BaFe(SeO4)2 [#2] was studied in DFT-HSE06, where its magnitude of the largest Fe magnetic moment within atomic spheres equals 3.52 μB.
Rb4CuZn3F12 [#139] was studied in DFT-HSE06, where its magnitude of the largest Cu magnetic moment within atomic spheres equals 0.83 μB.
Within DFT-HSE06, V3OF11 [#4] is found to have a magnitude of the largest V magnetic moment within atomic spheres of 0.75 μB.
Na3CaCe2S6 [#12] was studied in DFT-HSE06, where its magnitude of the largest Ce magnetic moment within atomic spheres equals 0.62 μB.